Simulation summary

We ran DFT (PBE) on a (11-20)-oriented surface of Al2Ti4CN in P-3m1 (t_film = 7.6 Å) and found that its work function is 3.26 eV. We ran DFT (PBE) on a (11-20)-oriented surface of ZrHfCN in R3m (t_film = 6.5 Å) and found that its work function is 3.33 eV. We ran DFT (PBE) on a (11-20)-oriented surface of Sn2NaAs2 in R-3m (t_film = 6.1 Å) and found that its work function is 4.37 eV. When a (100)-oriented surface of carborundum (SiC) in C2/m (t_film = 5.0 Å) is calculated with r2SCAN meta-GGA, the work function is 4.51 eV. Experimentally, SiC (hexagonal, P63mc) has a work function of 4.4 eV (300 K). We ran DFT (PBEsol) on a (100) film of TaWGe2Si2 (about 8 Å thick (on the ordered crystal's own axes), with C for the outermost Ge) and found that its work function is 4.58 eV. We ran vdW-DF-cx on a (001)-oriented surface of Pd3Ir2 in Immm (t_film = 13.6 Å) and found that its work function is 4.94 eV. When a (100)-oriented surface of Ag3Pd in I4/mmm (t_film = 6.2 Å) is calculated with DFT (PBE), the work function is 4.39 eV. We ran r2SCAN meta-GGA on a (001)-oriented surface of Pt2Mo-type Ni2V (t_film = 11.3 Å) and found that its work function is 4.94 eV. When the (10-10) surface of HfTa2C3 in P-3m1 (11.0 Å film) is calculated with DFT (PBE), the work function is 4.43 eV. We ran DFT (PBEsol) on the (010) surface of TiVO4 in Cmmm (9.8 Å film) and found that its work function is 5.24 eV. We ran DFT (PBEsol) on a (010)-oriented surface of MoW in Cmmm (t_film = 9.0 Å) and found that its work function is 4.50 eV. We ran WC on a (001) film of CrO2 (about 7 Å thick, with Se for the outermost O) and found that its work function is 4.70 eV.